{"compound": "La-doped polar orthorhombic ZrO2 (Pca2₁) with La on 6.25% of cation sites and charge-compensating vacancies on 1.56% of O sites", "system": "(001) thin film, -2% epitaxial strain, one Zr30La2O63 SQS supercell, lowest unconstrained path found for ferroelectric switching of 32 f.u.", "method": "r2SCAN", "remark": "not checked against measurements", "switching barrier [meV per formula unit]": 30.5}
{"compound": "Sn-substituted Pca2₁ Hf0.5Zr0.5O2, 6.25% of cation sites", "system": "(001) thin film, 0% epitaxial strain, one Hf15Zr15Sn2O64 SQS supercell, lowest unconstrained path found for ferroelectric switching of 32 f.u.", "method": "LDA", "remark": "not checked against measurements", "switching barrier [meV per formula unit]": 35.2}
{"compound": "polar orthorhombic (Pca21) HfO2 with Li on 6.25% of the cation sites and compensating vacancies on 4.69% of the O sites", "system": "stress-free, one quasi-random Hf30Li2O61 cell, lowest unconstrained path found for polarization reversal in 32 formula units", "method": "HSE06 on r2SCAN+rVV10 geometries", "remark": "not checked against measurements", "switching barrier [meV per formula unit]": 11.1}
{"compound": "polar orthorhombic (Pca21) ZrO2 with N on 3.12% of the anion sites and H on 3.12% of the anion sites", "system": "stress-free, Zr32O60N2H2 cell, uniform polarization reversal with oxygen crossing the cation planes, through Pbcm", "method": "r2SCAN", "remark": "not checked against measurements", "switching barrier [meV per formula unit]": 146.2, "energy of the reversed state relative to the start, with the dopants left in place [meV per formula unit]": 12.9, "spontaneous polarization (half the charge switched along c) [μC/cm²]": 66.9}
{"compound": "Mg,Ta-codoped polar orthorhombic ZrO2 (Pca2₁) with 6.25% Mg and 12.5% Ta on the cation sites", "system": "stress-free, single Zr26Ta4Mg2O64 special quasirandom structure, lowest-barrier path found without constraints for polarization reversal in 32 formula units", "method": "PBEsol", "remark": "not checked against measurements", "switching barrier [meV per formula unit]": 32.3}
{"compound": "polar orthorhombic (Pca21) HfO2 with La on 6.25% of the cation sites and H on 3.12% of the anion sites", "system": "no applied stress, one quasirandom Hf30La2O62H2 supercell, single-domain homogeneous reversal by way of the T phase (P4_2/nmc)", "method": "PBEsol", "remark": "not checked against measurements; the tetragonal structure is distorted", "switching barrier [meV per formula unit]": 78.4, "energy of the reversed state relative to the start, with the dopants left in place [meV per formula unit]": 36.9, "spontaneous polarization (half the charge switched along c) [μC/cm²]": 48.8}
{"compound": "wurtzite Al0.67Sc0.33N alloyed with Mg and Si at 4.17% and 4.17% of the cation sites, respectively", "system": "zero stress, single Al28Sc16Si2Mg2N48 SQS, homogeneous polarization switching via the nonpolar h-BN-like phase", "method": "r2SCAN", "remark": "not checked against measurements", "switching barrier [meV per formula unit]": 92.1, "energy of the reversed state relative to the start, with the dopants left in place [meV per formula unit]": 3.4, "spontaneous polarization (half the charge switched along c) [μC/cm²]": 112.4}
{"compound": "polar orthorhombic (Pca21) Hf0.5Zr0.5O2 with N on 3.12% of the anion sites and compensating vacancies on 1.56% of the O sites", "system": "(111) film at 0% biaxial strain, one quasi-random Hf16Zr16O61N2 cell, uniform polarization reversal with oxygen crossing the cation planes, through Pbcm", "method": "HSE06 on r2SCAN+rVV10 geometries", "remark": "not checked against measurements", "switching barrier [meV per formula unit]": 194.5}